Computed values

CuAu-ordered CuAlSe2 [P-4m2, tetragonal], copper diffusion via vacancies, ion charge: 1, path: the easiest that leads in all three directions / r2SCAN+rVV10 on a learned potential's paths / activation energy for migration in all three dimensions: 0.79 eV
benitoite-type BaSi4O9, barium diffusion via vacancies, ion charge: 2, path: the easiest that leads in all three directions / r2SCAN on a learned potential's paths / activation energy for migration in all three dimensions: 4.17 eV
Sr1 Zn2 [Imma, orthorhombic], interstitial zinc (Zn_i) diffusion, path: the easiest that leads in all three directions / r2SCAN on a learned potential's paths / activation energy for migration in all three dimensions: 0.31 eV
Cu2 O3 Sr1 [Cmmm, orthorhombic], oxygen diffusion via vacancies, ion charge: -2, path: the easiest that leads in all three directions / r2SCAN on a learned potential's paths / activation energy for migration in all three dimensions: 1.90 eV
Se3 Zr1 [P2_1/m, monoclinic], selenium diffusion via vacancies, path: the easiest that leads in all three directions / r2SCAN+rVV10 on a learned potential's paths / activation energy for migration in all three dimensions: 3.25 eV
B3 Cr2 [Cmcm, orthorhombic], boron diffusion via vacancies, path: the easiest that leads in all three directions / r2SCAN on a learned potential's paths / activation energy for migration in all three dimensions: 4.53 eV
TiAl3 [I4/mmm], Al migration by the vacancy mechanism, path: the easiest that leads in all three directions / r2SCAN on a learned potential's paths / activation energy for migration in all three dimensions: 1.71 eV
Cu2 Ge2 Tm1 [I4/mmm, tetragonal], interstitial copper (Cu_i) diffusion, path: the easiest that leads in all three directions / r2SCAN on a learned potential's paths / activation energy for migration in all three dimensions: 0.54 eV
pyroxmangite (MnSiO3), manganese diffusion via vacancies, ion charge: 2, path: the easiest that leads in all three directions / r2SCAN+U on a learned potential's paths / activation energy for migration in all three dimensions: 2.08 eV
wurtzite-stannite Cu2MgSiS4, copper diffusion via vacancies, ion charge: 1, path: the easiest that leads in all three directions / r2SCAN on a learned potential's paths / activation energy for migration in all three dimensions: 1.34 eV
LuMoO4 [C2/c], Lu migration by the vacancy mechanism, charge: 3, path: the easiest that leads in all three directions / r2SCAN+U on a learned potential's paths / activation energy for migration in all three dimensions: 4.26 eV
Ba1 Cu1 Te3 Y1 [Cmcm, orthorhombic], copper diffusion via vacancies, ion charge: 1, path: the easiest that leads in all three directions / r2SCAN+rVV10 on a learned potential's paths / activation energy for migration in all three dimensions: 1.89 eV